DFT results

ordered Mg0.5Hg0.5WO4 (space group P2) by DFT-PBEsol => ρ 8.277 g cm⁻³, average nearest-neighbor distance ⟨d_NN⟩ 1.902 Å, a-axis length 4.907 Å, unit-cell parameter b 5.833 Å, cell length c 5.052 Å, conventional-cell β 91.36 deg
Cd2MnS2Se (space group P3m1) by DFT-PBE (remark: not the ground state) => ρ 4.520 g cm⁻³, average nearest-neighbor distance ⟨d_NN⟩ 2.536 Å, a-axis length 4.185 Å, cell length c 10.24 Å, mean Mn-site bond distance (CN = 4) 2.506 Å
Sr2InNbO6 (space group Amm2) by DFT-PBE => ρ 5.517 g cm⁻³, average nearest-neighbor distance ⟨d_NN⟩ 2.097 Å, a-axis length 8.237 Å, unit-cell parameter b 5.875 Å, cell length c 5.958 Å, mean Sr-site bond distance (CN = 3) 2.657 Å
ordered ZrGe0.5Si0.5O4 (space group I-4) by DFT-PBE => ρ 5.475 g cm⁻³, average nearest-neighbor distance ⟨d_NN⟩ 1.796 Å, a-axis length 4.838 Å, cell length c 10.66 Å, mean Zr-site bond distance (CN = 8) 2.226 Å
TiO2 (space group P3_121) by DFT (LDA) => ρ 2.293 g cm⁻³, average nearest-neighbor distance ⟨d_NN⟩ 1.796 Å, a-axis length 5.668 Å, cell length c 6.235 Å, mean Ti-site bond distance (CN = 4) 1.796 Å [measured: TiO2 (rutile, P42/mnm): density = 4.2 g/cm³ (specific gravity)]
CuBC (space group P-6m2) by DFT-PBE => ρ 5.580 g cm⁻³, average nearest-neighbor distance ⟨d_NN⟩ 1.897 Å, a-axis length 2.731 Å, cell length c 3.981 Å, mean Cu-site bond distance (CN = 12) 2.539 Å
CdZnSn2O6 (space group R3), R3 order with 77% unlike pairs by DFT-PBE => ρ 6.769 g cm⁻³, average nearest-neighbor distance ⟨d_NN⟩ 2.082 Å, a-axis length 5.485 Å, cell length c 28.88 Å
trigonal Te (space group P3121) by PBE+D3(BJ) => ρ 6.614 g cm⁻³, average nearest-neighbor distance ⟨d_NN⟩ 2.917 Å, a-axis length 4.310 Å, cell length c 5.975 Å, mean Te-site bond distance (CN = 2) 2.917 Å [measured: density = 6.23 g/cm³ (A8, X-ray), a = 4.457, c = 5.927 Å (A8, hexagonal, 298 K)]
delta-NbN by DFT-PBE => ρ 8.280 g cm⁻³, average nearest-neighbor distance ⟨d_NN⟩ 2.205 Å, a-axis length 4.410 Å, mean Nb-site bond distance (CN = 6) 2.205 Å [measured: density = 8.43 g/cm³ (B1 (NaCl)), a = 4.392 Å (NaCl type)]
WN (space group P63/mmc) by DFT-PBEsol => ρ 16.48 g cm⁻³, average nearest-neighbor distance ⟨d_NN⟩ 2.177 Å, a-axis length 2.828 Å, cell length c 5.758 Å, mean W-site bond distance (CN = 6) 2.177 Å [measured: WN (hexagonal, P-6m2): density = 15940 kg/m³, or 15.94 g/cm³]
BaSe (space group P63/mmc), at 0.5 GPa, started as wurtzite by DFT (r2SCAN) => ρ 4.074 g cm⁻³, average nearest-neighbor distance ⟨d_NN⟩ 3.211 Å, shortest interatomic distance involving Ba 3.211 Å [measured: BaSe (B1, Fm-3m) at ambient pressure: density = 5.02 g/cm³]
Re3SSe4Te (space group Cm) by PBE+D3(BJ) => ρ 9.569 g cm⁻³, average nearest-neighbor distance ⟨d_NN⟩ 2.473 Å, a-axis length 12.82 Å, unit-cell parameter b 3.215 Å, cell length c 10.03 Å, conventional-cell β 119.7 deg
Heusler MgPd2In by DFT-PBE => ρ 8.543 g cm⁻³, average nearest-neighbor distance ⟨d_NN⟩ 2.811 Å, a-axis length 6.492 Å, mean Pd-site bond distance (CN = 8) 2.811 Å
B1 YBi by DFT-PBEsol => ρ 8.156 g cm⁻³, average nearest-neighbor distance ⟨d_NN⟩ 3.118 Å, a-axis length 6.237 Å, mean Bi-site bond distance (CN = 6) 3.118 Å [measured: a = 6.256 Å (NaCl type)]
AgCoPdSn (space group Pm) by DFT-PBEsol => ρ 10.55 g cm⁻³, average nearest-neighbor distance ⟨d_NN⟩ 2.683 Å, a-axis length 4.841 Å, unit-cell parameter b 4.508 Å, cell length c 5.652 Å, conventional-cell β 90.69 deg
Pb2ZrHfO6 (space group Pmm2) by DFT-PBEsol => ρ 9.114 g cm⁻³, average nearest-neighbor distance ⟨d_NN⟩ 2.131 Å, a-axis length 4.107 Å, unit-cell parameter b 8.219 Å, cell length c 4.210 Å, mean Hf-site bond distance (CN = 5) 2.049 Å
CoAuSn8 (space group C222) by DFT-PBEsol => ρ 8.648 g cm⁻³, average nearest-neighbor distance ⟨d_NN⟩ 2.685 Å, a-axis length 6.407 Å, unit-cell parameter b 11.31 Å, cell length c 6.389 Å, mean Co-site bond distance (CN = 8) 2.668 Å
In4AlAs5 (space group I-4) by DFT-PBE => ρ 5.059 g cm⁻³, average nearest-neighbor distance ⟨d_NN⟩ 2.581 Å, a-axis length 9.628 Å, cell length c 6.096 Å, mean As-site bond distance (CN = 4) 2.640 Å
Ba2ScNbO6 (space group Pmm2) by DFT-PBEsol => ρ 6.093 g cm⁻³, average nearest-neighbor distance ⟨d_NN⟩ 2.141 Å, a-axis length 4.083 Å, unit-cell parameter b 8.223 Å, cell length c 4.128 Å, mean Sc-site bond distance (CN = 5) 2.079 Å
AuGaSeTe (space group I2_12_12_1) by DFT-PBEsol => ρ 7.333 g cm⁻³, average nearest-neighbor distance ⟨d_NN⟩ 2.543 Å, a-axis length 6.014 Å, unit-cell parameter b 6.067 Å, cell length c 11.75 Å, mean Au-site bond distance (CN = 4) 2.641 Å
Au3In4Sn2 (space group P-3m1), P-3m1 order with 33% unlike pairs by DFT (r2SCAN) => ρ 9.814 g cm⁻³, average nearest-neighbor distance ⟨d_NN⟩ 2.857 Å, a-axis length 4.653 Å, cell length c 11.62 Å
LiY3Pd2Cd2 (space group R-3m) by DFT-PBE => ρ 6.147 g cm⁻³, average nearest-neighbor distance ⟨d_NN⟩ 2.906 Å, a-axis length 4.682 Å, cell length c 30.36 Å, mean Cd-site bond distance (CN = 6) 2.874 Å
CuAlO2 (space group P4/mmm) by PBE+D3(BJ) => ρ 4.848 g cm⁻³, average nearest-neighbor distance ⟨d_NN⟩ 1.958 Å, a-axis length 3.610 Å, cell length c 3.220 Å, mean Al-site bond distance (CN = 4) 1.805 Å [measured: CuAlO2 (delafossite, R-3m): density = 5.06 g/cm³]
rock-salt ZrC by DFT-PBE => ρ 6.561 g cm⁻³, a-axis length 4.710 Å, mean Zr-site bond distance (CN = 6) 2.355 Å [measured: density = 6.73 g/cm³ (cubic, 293 K), a = 4.67 Å (face-centred cubic)]